With vdW-DF2, we obtain for atomic N adsorbed on bare Rh(111) (coverage 1.01 per nm²) a length of the shortest adsorbate-to-surface N-Rh bond of 1.93 Å.